Simulation summary

compound; system; method; remark; result
breakdown of CH3C(CH2)(CH3)N already adsorbed on molybdenum (111) into CH3C(CH3)N* and CH2*; -; RPBE//rev-vdW-DF2; not checked against measurements; reaction energy (each species adsorbed separately) -0.25 eV
bare Ru(10-10) slab; reaction HfCl4 → HfCl3* + Cl*, simulation cell cross-section 0.92 nm²; r2SCAN+rVV10; "not checked against measurements; r2SCAN+rVV10's magnetism here may be an artefact"; reaction energy (from the separated reactants to the adsorbed products) -4.16 eV